First-principles data

| crystal | symmetry | case | theory | remark | electronic density of states near the Fermi level (within about 0.4 eV) [states/eV per atom] |
|---|---|---|---|---|---|
| TaPd | P4/nmm | Sb substituting for Ta, 1 in 16 | GAM | - | 0.574 |
| calcium copper oxide (Ca₂CuO₃) | #71 | H_O defect (next to 1 Cu), 16.7% H doping | r²SCAN+D3(BJ) | doubtful: the average over energy may be far from the value at the Fermi level itself, and can even change the other way | 0.241 |